formula & case & theory & remark & reaction energy without zero-point or thermal corrections [eV] & reaction free energy ΔG(T = 200 °C, p$_i$ = 1 bar for each gas) [eV] & reaction free energy ΔG(T = 300 °C, p$_i$ = 1 bar for each gas) [eV] & reaction free energy ΔG(T = 400 °C, p$_i$ = 1 bar for each gas) [eV] \\
\hline
reaction Ru(Me-amd)2(CO)2(g) + 1/2 SiH(CH3)3(g) → Ru(s) + 1/2 Si(CH3)3(N(C(CH3)(NCH3))(CH3))(g) + 2 CH3NHCHCH2(g) + 2 CO(g) + 1/2 N2(g) & Me-amd: N,N'-dimethylacetamidinate & optB88-vdW//rev-vdW-DF2 & this method missed its lab check, putting depositions too far uphill & 2.57 & -0.05 & -0.56 & -1.06 \\
reaction MoH2Cp2(g) + 20 N2O(g) → Mo(s) + 10 CO2(g) + 6 H2(g) + 20 N2(g) & - & r²SCAN+rVV10//rev-vdW-DF2 & this method missed its lab check, putting depositions too far uphill & -47.87 & -59.70 & -61.80 & -63.95 \\